Simulation summary

the reaction 1/3 [CuCl]3(g) + 1/2 H2(g) → Cu(s) + HCl(g) was studied in ωB97M-V with measured sublimation enthalpies (remark: this method missed its lab check), where its ΔH_rxn(298 K) equals -0.05 eV.

Within ωB97M(2) with measured sublimation enthalpies, the reaction Ir(hfac)(CO)2(g) + 7/4 O2(g) → Ir(s) + CF3CHO(g) + 3/2 CF2O(g) + 3/2 CO2(g) + 2 CO(g) (hfac: hexafluoroacetylacetonate) (remark: the same calculation in ωB97M-V missed its lab check) is found to have a ΔH_rxn(298 K) of -5.63 eV.